Computed values

With optB86b-vdW, we obtain for HfNbLiCuSn4 (space group Pmm2, no. 25) a reflectance at 589 nm of 56.62 %, a refractive index at 589 nm of 3.593, an extinction coefficient at 589 nm of 3.470, a refractive index at 193 nm of 0.958 and an extinction coefficient at 193 nm of 2.605.
With DFT (PBEsol), we obtain for SnCuO2 (space group P2_1/m, no. 11) a volume of 13.0 Å³/atom.
With HSE06 hybrid DFT, we obtain for VMo6Cr (space group Cmmm, no. 65) a calculated band gap of 0.00 eV.
Calculations on Hf2TiRu (space group P4/mmm) (+1.5% biaxial strain in the (001) plane, other dimensions held) with DFT (PBEsol) yield a density of states within about 0.2 eV of the Fermi level of 1.371 states/eV per atom, a mean Fermi velocity of 2.815 10⁵ m/s, an energy relative to the unstrained cell of 7.369 meV/atom and a mean in-plane stress, positive in tension of 5.003 GPa.
With EAM (force field), we obtain for Co2PtCu4 (space group Imm2, no. 44) (remark: without LO-TO splitting) a highest zone-center phonon frequency of 281 cm-1.
Calculations on Ga8Te5Se3 (space group Pm, no. 6) (Pm order with 47% unlike pairs) with B3PW91 (remark: doubtful: the result may owe much to the strain of another method's geometry) yield a calculated band gap of 1.51 eV.
Calculations on Hf2Ti2In (space group Pmmm, no. 47) (+2% biaxial strain in the (001) plane, other dimensions held) with DFT (PBEsol) (remark: doubtful) yield an energy relative to the unstrained cell of 10.45 meV/atom.
Calculations on YRhH6 (space group R-3m) (-2% uniaxial strain along [0001]) with r2SCAN meta-GGA yield an energy relative to the unstrained cell of 1.329 meV/atom and a uniaxial stress, positive in tension of -2.364 GPa.